M-phase (P21/c) ZrO₂ (1̄11) film with 5 layers of metal ions and vacuum on both sides, with 4 × (O replaced by NH) on each face per 44 Å² cell / one-shot HSE06 on r2SCAN+rVV10 orbitals and geometries (remark: not checked against measurements; sensitive to the arrangement of H; the k-mesh can miss a band edge) / electron affinity (EA) based on the bulk conduction band edge, averaged over the top and bottom surfaces: 0.87 eV
a free-standing (010) film of 6 cation layers cut from monoclinic (P21/c) HfO2, 2×1 cell, bare / one-shot HSE06 on r2SCAN+rVV10 orbitals and geometries (remark: not checked against measurements; the k-mesh can miss a band edge) / electron affinity (EA) based on the bulk conduction band edge, averaged over the top and bottom surfaces: 3.25 eV